When PdAu (R-3m) is calculated with LDA, the electronic DOS in a window of about ±0.4 eV centered on the Fermi energy is 0.770 states/eV per atom. When a neutral B antisite on the Rh site (BRh) in Rh2LaB2N (I4/mmm) (30-atom host supercell, chemical potentials taken from the elemental phases) is calculated with PBEsol, the formation energy is 3.23 eV. When Cl-site Se (SeCl) (site 1 of 2) in NbCs2OCl5 (I4mm) (1 out of 20) is calculated with HSE06, the calculated largest Eg near the Fermi energy is 1.788 eV, the calculated HOMO-LUMO gap is 1.788 eV, the cell spin magnetic moment is 1 μ_B and the maximum site-projected spin moment is 0.664 μ_B. When Ga2Zn3MgP2N8 (P1) is calculated with r2SCAN+D3(BJ)-ATM, the low-frequency dielectric constant is 9.4.